DFT results

compound; symmetry; method; result; experimental value
LaTaCuSi; P-1; r²SCAN; "density 8.35 g/cm³; energy above competing phases 88 meV/atom; cohesive energy 5.55 eV/atom; states at Fermi level 0.56 per eV per atom"; -
TiMo6Te6; C2/m, monoclinic; r2SCAN+rVV10; "density 7.11 g/cm³; energy above competing phases 21 meV/atom; cohesive energy 4.63 eV/atom; states at Fermi level 0.13 per eV per atom"; -
Mg2Zn2SiN4; Cmc21; r²SCAN; "density 4.27 g/cm³; energy above competing phases 52 meV/atom; cohesive energy 4.11 eV/atom"; -
ZnSbCl7; P21/c; r2SCAN+rVV10; "density 3.05 g/cm³; energy above competing phases 7 meV/atom; cohesive energy 2.59 eV/atom"; -
CoRu2S6; P21/c, monoclinic; r2SCAN+rVV10; "density 5.75 g/cm³; energy above competing phases 24 meV/atom; cohesive energy 4.73 eV/atom; states at Fermi level 0.23 per eV per atom"; -
MnCr2VTe6; P-31c, trigonal; r²SCAN; "density 6.23 g/cm³; energy above competing phases 23 meV/atom; cohesive energy 3.35 eV/atom; states at Fermi level 0.32 per eV per atom"; -
Pd5Te4; P-3m1, trigonal; r2SCAN+rVV10; "density 9.21 g/cm³; energy above competing phases 114 meV/atom; cohesive energy 3.85 eV/atom; states at Fermi level 0.52 per eV per atom"; -
Tl4Bi3Sb; P-43m; r2SCAN+rVV10; "density 8.26 g/cm³; energy above competing phases 218 meV/atom; cohesive energy 2.29 eV/atom; states at Fermi level 0.17 per eV per atom"; -
Li2CoTa3S7; Pm, monoclinic; r2SCAN+rVV10; "density 6.36 g/cm³; energy above competing phases 39 meV/atom; cohesive energy 5.47 eV/atom; states at Fermi level 0.25 per eV per atom"; -
V2Os2H3; Pbam; r²SCAN; "density 13.50 g/cm³; energy above competing phases 104 meV/atom; cohesive energy 4.78 eV/atom; states at Fermi level 0.50 per eV per atom"; -
K3FeMo2O9; Cmcm, orthorhombic; r²SCAN; "density 3.16 g/cm³; energy above competing phases 81 meV/atom; cohesive energy 5.03 eV/atom"; -
KSr7Ti5V3N16; P4mm, tetragonal; r²SCAN; "density 4.62 g/cm³; cohesive energy 5.42 eV/atom; states at Fermi level 0.06 per eV per atom"; -
ZrWO4; C2/c, monoclinic; r²SCAN; "density 8.56 g/cm³; energy above competing phases 185 meV/atom; cohesive energy 6.91 eV/atom; states at Fermi level 0.08 per eV per atom"; -
TlAgZn2O4; R-3m, rhombohedral; r²SCAN; "density 7.61 g/cm³; energy above competing phases 11 meV/atom; cohesive energy 3.49 eV/atom"; -
BaSr5Zr6(BO3)12; C2, monoclinic; r²SCAN; "density 4.06 g/cm³; energy above competing phases 6 meV/atom; cohesive energy 6.84 eV/atom"; -
BiCu2InTe4; Pm, monoclinic; r2SCAN+rVV10; "density 6.75 g/cm³; energy above competing phases 44 meV/atom; cohesive energy 3.15 eV/atom"; -
Ge3N4; P-43m; r²SCAN; "density 5.57 g/cm³; cohesive energy 4.38 eV/atom"; Ge3N4 (hexagonal): density = 5.25 g/cm³ (powder, 298 K)
Mn2Fe5GaN8; Cm, monoclinic; r²SCAN; "density 5.36 g/cm³; energy above competing phases 68 meV/atom; cohesive energy 4.69 eV/atom; states at Fermi level 0.19 per eV per atom"; -
LaHfSbO5; P21/c, monoclinic; r2SCAN+rVV10; "density 7.59 g/cm³; energy above competing phases 104 meV/atom; cohesive energy 6.54 eV/atom"; -
BaSnMoO6; P-1, triclinic; r²SCAN; "density 5.58 g/cm³; energy above competing phases 181 meV/atom; cohesive energy 5.39 eV/atom"; -
Tc4Os3Al; Pmma, orthorhombic; r²SCAN; "density 14.52 g/cm³; energy above competing phases 119 meV/atom; cohesive energy 6.73 eV/atom; states at Fermi level 0.67 per eV per atom"; -
SrRhAl; P-6m2, hexagonal; r²SCAN; "density 4.96 g/cm³; energy above competing phases 246 meV/atom; cohesive energy 4.14 eV/atom; states at Fermi level 0.46 per eV per atom"; -
Cd2AuGaS4; I-42m, tetragonal; r²SCAN; "density 5.55 g/cm³; energy above competing phases 68 meV/atom; cohesive energy 3.15 eV/atom"; -
Ti2Nb3C; C2, monoclinic; r²SCAN; "density 6.88 g/cm³; energy above competing phases 22 meV/atom; cohesive energy 6.40 eV/atom; states at Fermi level 0.99 per eV per atom"; -